[r2SCAN] InGa2Al3As5P [Cm]: electron effective mass = 0.11 m_e